Simulation summary

Crystal  Symmetry  Case  Theory  Remark  ²⁷Al CQ [MHz]
wurtzite AlN  P63mc  Y on Al's site next to a vacancy of Al, charge -1, spin 1, about Cs symmetry, nucleus: Al with 4 N at 1.86 to 1.90 Å, 1.86 Å from the atom with the most spin, mean of 2 alike  PBEsol on HSE06 geometries  the sign means little, as η is near 1  -3.50